[DFT (r2SCAN)] CdGa4O8Sr (Imm2): CBM effective mass = 0.31 mₑ
[DFT (r2SCAN)] Cu2MgMnS4 (I-42m): Re ε_r at 633 nm wavelength = 2.2, imaginary part of the dielectric function at 633 nm = 0.86
[DFT (r2SCAN)] Ca8Mg2Pt (C2/m): V/N = 34.1 Å³ per atom
[r2SCAN+rVV10] Tl2CdBr3Cl (Immm): VB1–VB2 splitting = 0.30 eV